DFT results

We ran r²SCAN on a dilute P solute in Ta5NbC4 in C2/m and found that its enthalpy of dissolution per P atom is 1.14 eV, its heat of solution of phosphorus at its solubility limit is 2.79 eV and its volume change per P solute atom is 9.5 Å3.